Simulation summary

We ran DFT-r2SCAN on cubic Li3ZrPd4 [Im-3m, no. 229] and found that its volume is 14.8 Å³/atom.
We ran DFT-r2SCAN on monoclinic LaRuSi2 [P2_1/m, no. 11] and found that its density is 6.42 g/cm³, its energy above competing phases is -28 meV/atom, its cohesive energy is 5.77 eV/atom and its states at Fermi level is 0.42 per eV per atom.
When monoclinic TlTaSI4 [C2, no. 5] is calculated with r2SCAN+rVV10, the density is 6.17 g/cm³, the energy above competing phases is 17 meV/atom and the cohesive energy is 3.48 eV/atom.
We ran DFT-r2SCAN on orthorhombic NaNbB2O6 [Pna2_1, no. 33] and found that its volume is 12.7 Å³/atom.
When orthorhombic TlBiO2 [Pmc2_1, no. 26] is calculated with r2SCAN+rVV10, the formation energy is -1.03 eV/atom.
When orthorhombic Cs4CuO3 [Immm, no. 71] is calculated with r2SCAN+rVV10, the magnetic moment is 0.00 μB/atom.
We ran DFT-PBE on trigonal potassium tellurite [P-3, no. 147] and found that its density is 3.29 g/cm³, its energy above competing phases is -125 meV/atom and its cohesive energy is 3.75 eV/atom.
We ran PBE+U linear response, mean field on tetragonal manganese telluride [P4/nmm, no. 129] (transition: Néel) and found that its mean-field Néel temperature by linear response is 735 K.
When orthorhombic KCuTiS3 [Cmcm, no. 63] is calculated with DFT-r2SCAN, the volume is 20.1 Å³/atom.
When orthorhombic cyanogen chloride [Pmmn, no. 59] is calculated with HSE06+D3, the calculated least direct gap is 7.39 eV, the density is 1.66 g/cm³ and the energy above competing phases is 486 meV/atom.
When monoclinic aluminum arsenate [P2/c, no. 13] is calculated with DFT-r2SCAN, the density is 5.22 g/cm³ and the cohesive energy is 5.11 eV/atom. Experiment gives AlAsO4 (trigonal, P3121) a density of 3.359 g/cm³.
When trigonal AgCo3CrSe5 [P3m1, no. 156] is calculated with DFT-r2SCAN, the volume is 21.3 Å³/atom.
When tetragonal Mn2PdPt [I4/mmm, no. 139] is calculated with DFT-PBE, the volume is 14.6 Å³/atom.
We ran DFT-HSE06 on tetragonal LaBN2 [I4/mcm, no. 140] and found that its calculated least direct gap is 2.62 eV and its density is 5.53 g/cm³.
We ran DFT-r2SCAN on trigonal Eu2BrF3 [P-3m1, no. 164] and found that its density is 6.67 g/cm³, its energy above competing phases is 40 meV/atom and its cohesive energy is 5.04 eV/atom.
When hexagonal Sc2Ir3Ge [P6_3/mmc, no. 194] is calculated with DFT-r2SCAN, the volume is 16.3 Å³/atom.
We ran DFT-r2SCAN on tetragonal NbFe4Al5 [P4/nmm, no. 129] and found that its density is 5.98 g/cm³, its energy above competing phases is 86 meV/atom and its cohesive energy is 4.55 eV/atom.
When L12 NbZn3 is calculated with DFT-r2SCAN, the shear modulus is 81 GPa and the Young's modulus is 203 GPa.
We ran DFT-r2SCAN on monoclinic Zr4PtSi4 [C2/m, no. 12] and found that its volume is 17.3 Å³/atom.
When Cs2LiLuF6 [Fm-3m] is calculated with r2SCAN0, the volume is 16.6 Å³/atom.
We ran DFT-r2SCAN on C15 ScIr2 [Fd-3m] and found that its bulk modulus is 236 GPa.
We ran DFT-PBE on tetragonal SrIr2B2 [I4/mmm, no. 139] and found that its density is 9.93 g/cm³, its energy above competing phases is 87 meV/atom, its cohesive energy is 6.29 eV/atom and its states at Fermi level is 0.16 per eV per atom.
We ran DFT-HSE06 on monoclinic SbSF [P2_1, no. 4] and found that its calculated least direct gap is 2.02 eV.
When hexagonal SrPd2Pt6Te [P6/mmm, no. 191] is calculated with DFT-r2SCAN, the magnetic moment is 0.00 μB/atom.